Simulation summary

GGA-PBEsol predicts that SrPt₃Cu₂ (space group P6/mmm, No. 191) (remark: without LO-TO splitting) has a top optical phonon of 266 cm-1.